Simulation summary

Eu2VO4(CO3) [P-1] by r²SCAN → average Bader volume per Eu atom 16.2 Å3, average Bader volume per V atom 7.5 Å3, average Bader volume per C atom 2.8 Å3, average Bader volume per O atom 14.1 Å3
Ta6Fe5Rh [Immm] by r²SCAN → average Bader volume per Ta atom 14.6 Å3, average Bader volume per Fe atom 13.9 Å3, average Bader volume per Rh atom 18.7 Å3
AgBiP2S6 [P-1] by r²SCAN+rVV10 → average Bader volume per Ag atom 20.6 Å3, average Bader volume per Bi atom 21.8 Å3, average Bader volume per P atom 10.8 Å3, average Bader volume per S atom 25.8 Å3
Na9FeMo6O24 [No. 148] by r²SCAN+U → average Bader volume per Na atom 8.8 Å3, average Bader volume per Fe atom 7.5 Å3, average Bader volume per Mo atom 11.0 Å3, average Bader volume per O atom 17.9 Å3
Ti2Ni5Cu [No. 139] by r²SCAN → average Bader volume per Ti atom 9.0 Å3, average Bader volume per Ni atom 12.6 Å3, average Bader volume per Cu atom 12.1 Å3
BaPdH4 [No. 63] by r²SCAN → average Bader volume per Ba atom 24.8 Å3, average Bader volume per Pd atom 19.1 Å3, average Bader volume per H atom 7.5 Å3
C8H16Br4S2Te [No. 14] by r²SCAN+rVV10 → average Bader volume per C atom 8.9 Å3, average Bader volume per H atom 6.2 Å3, average Bader volume per Te atom 20.4 Å3, average Bader volume per S atom 22.0 Å3, average Bader volume per Br atom 37.8 Å3
CaCuZn [No. 62] by r²SCAN → average Bader volume per Ca atom 14.3 Å3, average Bader volume per Cu atom 22.1 Å3, average Bader volume per Zn atom 21.6 Å3
BaRh3As2 [C2/m] by r²SCAN → average Bader volume per Ba atom 26.5 Å3, average Bader volume per Rh atom 17.7 Å3, average Bader volume per As atom 19.8 Å3
Li4CrW2SbO12 [No. 1] by r²SCAN+U → average Bader volume per Li atom 3.0 Å3, average Bader volume per Cr atom 7.6 Å3, average Bader volume per W atom 8.5 Å3, average Bader volume per Sb atom 8.6 Å3, average Bader volume per O atom 12.9 Å3
Ti3Sn2V(PO4)6 [No. 146] by r²SCAN+U → average Bader volume per Ti atom 7.2 Å3, average Bader volume per Sn atom 24.6 Å3, average Bader volume per V atom 8.4 Å3, average Bader volume per P atom 2.8 Å3, average Bader volume per O atom 15.8 Å3
Y2Pd4ZnSn3 [No. 115] by r²SCAN → average Bader volume per Y atom 17.3 Å3, average Bader volume per Pd atom 22.5 Å3, average Bader volume per Zn atom 15.6 Å3, average Bader volume per Sn atom 22.3 Å3